First-principles data

compound & case & theory & remark & base-10 logarithm of an upper bound to the triplet-path bimolecular rate constant in cm³ molecule⁻¹ s⁻¹ at 100 °C in the high-pressure limit & base-10 logarithm of an upper bound to the triplet-path bimolecular rate constant in cm³ molecule⁻¹ s⁻¹ at 200 °C in the high-pressure limit & base-10 logarithm of an upper bound to the triplet-path bimolecular rate constant in cm³ molecule⁻¹ s⁻¹ at 300 °C in the high-pressure limit & base-10 logarithm of an upper bound to the triplet-path bimolecular rate constant in cm³ molecule⁻¹ s⁻¹ at 400 °C in the high-pressure limit \\
\hline
gas-phase ligand exchange NiH(tmeda)Cl + AlH3 → NiH2(tmeda) + AlH2Cl & tmeda: tetramethylethylenediamine & collision-limit rate theory on PW6B95-D3(BJ)//ωB97X-D3(BJ) & not checked against measurements; no saddle was found, and the real rate may be far lower; a ground state's spin is unsure; needs a change of spin, so may be far slower; the pair may be trapped as a complex & -9.4 & -9.3 & -9.3 & -9.3 \\